Task: estimate the r2SCAN result for monoclinic V2Mo8Al (C2/m).
Answer: average Bader charge of V 0.73 e, average Bader charge of Mo -0.30 e and average Bader charge of Al 0.93 e

Task: estimate the r²SCAN+rVV10 result for tetragonal Ba2Pt4AgBi3 (P-4m2).
Answer: interband imaginary permittivity ε″ at 0.5 eV 39, interband imaginary permittivity ε″ at 0.75 eV 29, interband imaginary permittivity ε″ at 1 eV 15, interband imaginary permittivity ε″ at 1.25 eV 13, interband imaginary permittivity ε″ at 1.5 eV 13 and interband imaginary permittivity ε″ at 2 eV 18

Task: estimate the r2SCAN result for tetragonal TaMo5 (P4/mmm).
Answer: volume per atom 16.0 Å³/atom

Q: What does r²SCAN+U+rVV10 give for Rb2NaVBr6 (Fm-3m)?
A: The volume per atom is 30.7 Å³/atom.

Q: What does r2SCAN give for ThAu2Hg (Fm-3m)?
A: The computed bandgap is 0.00 eV.

Q: What does r2SCAN give for ZnAl8 (I4/mmm)?
A: The average QTAIM atomic volume of Zn is 17.3 Å³ and the average QTAIM atomic volume of Al is 15.6 Å³.

Q: What does r2SCAN give for rhombohedral BaYMg2Au4 (R-3m)?
A: The Ba 5d contribution to N(E_F) in states per eV per Ba atom is 0.74, the Y 4d contribution to N(E_F) in states per eV per Y atom is 0.88 and the Au 5d contribution to N(E_F) in states per eV per Au atom is 0.046.

Q: What does r2SCAN give for cubic Ho4NiGa12 (Im-3m)?
A: The Ga 4p PDOS per atom integrated over occupied states is 2.0 and the E_F-referenced center of mass of the occupied Ga 4p partial DOS is -3.56 eV.

Task: estimate the r2SCAN result for BaPd2Sn (Pmmn).
Answer: ρλ along the worst axis 204 ×10⁻¹⁶ Ω m²

Task: estimate the r2SCAN result for ThSn2 (Cmcm).
Answer: unscreened plasma energy of the conduction electrons 3.06 eV, smallest principal value of unscreened ħω_p 2.16 eV, lowest volume plasmon energy E_p 13.98 eV, solar absorptance of an opaque sample 41 %, fraction of daylight transmitted by a 10-nm-thick film 23 % and width of the photon-energy range with hyperbolic dispersion 0.00 eV

Q: What does r²SCAN+rVV10 give for triclinic C12H12O7 (P-1)?
A: The effective mass of holes at 2° to the a-axis is 4.3 m0 and the m_h* (2° from b*) is 7.9 m0.

Task: estimate the r2SCAN result for V6IrSn (Pm-3).
Answer: interband imaginary permittivity ε″ at 3 eV 19 and interband imaginary permittivity ε″ at 5 eV 11

Task: estimate the r2SCAN result for hexagonal Cu6ZnGa (P-6m2).
Answer: bulk modulus 150 GPa

Q: What does r2SCAN give for monoclinic Y3Pd4Sn (Pm)?
A: The average Bader charge of Y is 1.68 e, the average Bader charge of Pd is -1.29 e and the average Bader charge of Sn is 0.12 e.

Task: estimate the r²SCAN+rVV10 result for cubic Cs2NaYCl6 (Fm-3m).
Answer: energy separation ΔE to the next valence band 0.00 eV

Task: estimate the r²SCAN+U+rVV10 result for tetragonal Cs2KMnCl6 (I4/mmm).
Answer: average Bader charge of Cs 0.88 e, average Bader charge of K 0.84 e, average Bader charge of Mn 1.64 e and average Bader charge of Cl -0.71 e

Q: What does r²SCAN+rVV10 give for Ba6BiSe4 (Cmcm)?
A: The g(E_F) is 0.12 per eV per atom.

Task: estimate the r2SCAN result for Fe3Au2 (I4/mmm) (remark: metallic, and in good metals electrons carry most of the heat).
Answer: Pugh's ratio B/G 3.72, speed of sound (longitudinal) 4.07 km/s, transverse sound velocity 1.81 km/s, average acoustic velocity 2.05 km/s, Debye temperature 251 K and minimum lattice contribution to the thermal conductivity 0.73 W/m-K

Task: estimate the r²SCAN+rVV10 result for La5GeBi2 (Pbam).
Answer: magnetic moment 0.00 Bohr magnetons per atom

Task: estimate the r²SCAN+rVV10 result for monoclinic CsCrP2Se5S2 (C2).
Answer: average Bader charge of Cs 0.84 e, average Bader charge of Cr 1.31 e, average Bader charge of P 0.84 e, average Bader charge of Se -0.43 e and average Bader charge of S -0.84 e

Q: What does r2SCAN give for orthorhombic Sc3Au (Immm)?
A: The volume per atom is 21.7 Å³/atom.

Q: What does r2SCAN give for monoclinic CaBiO3 (C2/c)?
A: The bulk modulus is 121 GPa.

Task: estimate the r2SCAN result for tetragonal Pd6PtBi (P4/mmm).
Answer: elastic modulus c11 250 GPa, elastic modulus c12 115 GPa, elastic modulus c13 154 GPa, elastic modulus c33 202 GPa, elastic modulus c44 53.5 GPa and elastic modulus c66 12.6 GPa

Task: estimate the r2SCAN result for ThRu2P2 (Pnma).
Answer: EFG V_zz (Th) -15.2 ×10²¹ V/m², quadrupole asymmetry parameter for thorium 0.31, absolute value of eQV_zz/h at the thorium nucleus 1146 MHz and highest nuclear quadrupole resonance frequency of thorium 338 MHz

Q: What does r²SCAN+U give for monoclinic Sr6FeIr2O12 (C2/m)?
A: The average Bader charge of Sr is 1.60 e, the average Bader charge of Fe is 1.91 e, the average Bader charge of Ir is 1.88 e and the average Bader charge of O is -1.27 e.

Task: estimate the r²SCAN with spin–orbit coupling result for hexagonal Na3P (P63/mmc).
Answer: r2SCAN E_g w/ SOC 0.97 eV

Task: estimate the r2SCAN result for CaY2Al (P4/mmm).
Answer: formation energy -0.16 eV atom⁻¹

Task: estimate the r²SCAN+rVV10 shifted to the HSE06 gap result for rhombohedral ordered CsI0.375Br0.625 (R-3m).
Answer: ordinary refractive index at 589 nm 1.68 and refractive index n_c at 589 nm 1.69

Task: estimate the r2SCAN result for monoclinic La2MgNbO6 (P2_1/c).
Answer: volume per atom 12.8 Å³/atom

Q: What does r²SCAN+rVV10 give for orthorhombic LaSn2Bi2 (Cmcm)?
A: The volume per atom is 29.5 Å³/atom.

Task: estimate the r2SCAN result for orthorhombic Ni5Ga2Al (Cmmm).
Answer: real relative permittivity (n² − k²) at 633 nm -9.7 and imaginary part of the relative permittivity at 633 nm 17

Q: What does r2SCAN give for tetragonal MgTiRh2 (P4/mmm)?
A: The Drude plasma frequency is 2.79 eV, the root mean square (RMS) electron velocity on the Fermi surface is 4.48 ×10⁵ m/s, the interconnect figure of merit ρλ is 32.4 ×10⁻¹⁶ Ω m², the ħω_p,min is 2.16 eV, the largest principal plasma frequency is 3.06 eV and the ρλ product along the best axis is 27.1 ×10⁻¹⁶ Ω m².